Computed values

HSE06 predicts that the (0001) surface of W3MoSe8 (P-6m2) (ending in Se over W, Se, Se, W, Se, Se and W, from the bulk band edges) has an electron affinity of 3.78 eV. HSE06 predicts that the (10-11) surface plane of CaZn2Sb2 (P-3m1, #164) (top layer Zn, then Sb, from the bulk band edges) has an electron affinity of 3.42 eV. r²SCAN gives the (110) surface plane of low-temperature orthorhombic La2CuO4 (top layer La, then O, from the bulk band edges) an electron affinity of 2.17 eV. r²SCAN+rVV10 predicts that the (10-1) surface plane of C7H14AgF3O3S4Si (P21, #4) (top layer F, then 2 H (out of H4F), a half layer of H2C4O2, O, H2F (out of H4F), SF, S, C and 2 H, from the bulk band edges) has an electron affinity of 2.07 eV. r²SCAN+rVV10 gives the (10-11) surface of ZnTe (P6422) (ending in half a plane of Zn over Zn and Te, from the bulk band edges) an electron affinity of 4.13 eV. Experimentally, ZnTe (F-43m) has an electron affinity of 3.5 eV (300 K). HSE06 predicts that the (001) surface plane of NdPS (Pnma, #62) (top layer S, then S and Nd, from the bulk band edges) (remark: 4f levels left out) has an electron affinity of 4.94 eV. r²SCAN+rVV10 predicts that the (11-20) surface plane of Ba3GdInS6 (R-3c, #167) (top layer 2 Ba, then 2 S, from the bulk band edges) has an electron affinity of 1.48 eV. HSE06 predicts that the (01-1) surface of In4Sn3O12 (P1) (ending in O over O and 3 O, from the bulk band edges) has an electron affinity of 5.22 eV. HSE06 predicts that the (110) surface of Ca5Ga2Sb6 (Pbam) (ending in Ga over Sb, from the bulk band edges) has an electron affinity of 4.26 eV. r²SCAN gives the (310) surface plane of Sr2Cu(PO4)2 (C2/m, #12) (top layer 2 O, then O, from the bulk band edges) an electron affinity of 5.09 eV. HSE06 gives the (010) surface plane of Ba2Bi2O2S3 (C2/m, #12) (top layer S (out of Ba2Bi2O2S3), then Ba2Bi2O2S2 (out of Ba2Bi2O2S3) and Ba2Bi2O2S3, from the bulk band edges) an electron affinity of 2.91 eV. r²SCAN+U gives the (010) surface of BiMnO(PO4) (P21/c) (ending in O over O, from the bulk band edges) an electron affinity of 3.46 eV. HSE06 predicts that the (100) surface of Sr2YInS5 (Cmc21) (ending in Sr2YInS5 over Sr2YInS5, from the bulk band edges) has an electron affinity of 2.83 eV. HSE06 predicts that the (100) surface of RbMnP2O7 (P21/c) (ending in O over PO and 2 O, from the bulk band edges) has an electron affinity of 7.21 eV. HSE06 gives the (100) surface of SrRuO3 (C2/m) (ending in O over Sr, from the bulk band edges) an electron affinity of 3.19 eV. r²SCAN gives the (112) surface of CuO (P42/mmc) (ending in CuO over CuO, from the bulk band edges) an electron affinity of 4.74 eV. HSE06 gives the (001) surface plane of ScAsSe (Pnma, #62) (top layer Sc, then Se, from the bulk band edges) an electron affinity of 4.81 eV. HSE06 predicts that the (110) surface plane of LaGaTiO5 (C2/c, #15) (top layer O, then LaGaO, from the bulk band edges) has an electron affinity of 3.11 eV. HSE06 gives the (10-10) surface plane of Ba3Si6O9N4 (P3, #143) (top layer Si, then N, from the bulk band edges) an electron affinity of 0.54 eV. r²SCAN+rVV10 gives the (011) surface of Rb2PtS2 (Immm) (ending in Rb over S, from the bulk band edges) an electron affinity of 1.25 eV. HSE06 gives the (011) surface plane of Ba6Mg7F26 (Immm, #71) (top layer 2 F (out of BaF2), then 2 Mg, from the bulk band edges) an electron affinity of 0.37 eV. r²SCAN predicts that the (100) surface plane of Ca2Ge7O16 (P-4b2, #117) (top layer O, then O and Ge, from the bulk band edges) has an electron affinity of 4.27 eV. HSE06 predicts that the (110) surface plane of KDy(CO3)2 (C2/c, #15) (top layer O, then K, from the bulk band edges) (remark: 4f levels left out) has an electron affinity of 1.77 eV. HSE06 predicts that the (001) surface plane of Y2TiVO6 (P21/c, #14) (top layer a half layer of Y2O2, then 2 O, TiV, 2 O, Y2O2 and 2 O, from the bulk band edges) has an electron affinity of 0.58 eV.